DFT results

Formula & Space group & Case & Theory & Remark & Result \\
\hline
Li₈Sb & P-3m1 & - & r2SCAN & - & net magnetic moment μ 0.00 μ_B/atom \\
Cd₂MgP₂ & P-3m1 & - & r2SCAN & - & mass density 5.01 g cm⁻³; E_compound − E_competing phases 59 meV per atom; E_coh per atom 2.44 eV atom⁻¹ \\
ordered Ta₂.₅Nb₀.₅Re₂ & P4/mmm & spin-orbit: if heavy & the Boltzmann equation for a metal (r²SCAN, scaled by Ziman's formula, with PBEsol's spin-orbit correction) & - & r2SCAN Ziman electron-phonon resistivity at 77 K, SOC-corrected where applicable 0.63 μΩ-cm \\
ordered DyAlTe₀.₅Se₂.₅ & Amm2 & - & r²SCAN+D4 & 4f moments left out & net magnetic moment μ 0.00 μ_B/atom \\
MgSiTeO₆ & P312 & - & HSE06 & - & net magnetic moment μ 0.00 μ_B/atom \\
TaMgLaBaN₄ & P2₁/c & - & r2SCAN & - & electronic part of the relative permittivity at the r²SCAN level 6.17 \\
Ta3Nb6H5O7 & P4/mmm & - & r2SCAN & - & mass density 8.95 g cm⁻³; E_compound − E_competing phases 148 meV per atom; E_coh per atom 5.92 eV atom⁻¹; total density of states (TDOS) at EF 0.38 per eV per atom \\
ordered GeSe₀.₅S₀.₅ & Pmc2₁ & temperature: 900, bands: hse06, carriers: electrons, doping: 19 & strained cells' stresses (r²SCAN) & - & longitudinal elastic modulus (AMSET input) 46 GPa \\